Calculations on the bcc W(110) / 7 H atoms per nm² / bcc W(110) junction (listed from the bottom up, close-packed rows parallel) with PBEsol + Landauer transport (remark: the same calculation in r2SCAN missed its lab check on sharp joins of pure metals; an idealized interface) yield an area-specific resistance of 0.412 fΩ m², an average probability of electron reflection of 26.8 % and a specific Landauer conductance (per unit area) of 0.6511 ×10¹⁵ S/m².